Simulation summary

GGA-PBEsol gives adsorbed N* on the (100) facet of Cu [No. 225] (unreconstructed, with the step along [011], on the vicinal (9 -1 1) surface with terraces 11.4 Å wide, one N per 7.6 Å of step, with N at the step, bonded to 2 Cu of the terrace, 2 Cu of the step's foot and 1 Cu beneath the surface) a vertical distance above the unrelaxed step edge of -1.38 angstrom, a lateral offset from the unrelaxed step edge toward the lower terrace of 2.62 angstrom and a minimum N-Cu distance of 1.87 angstrom.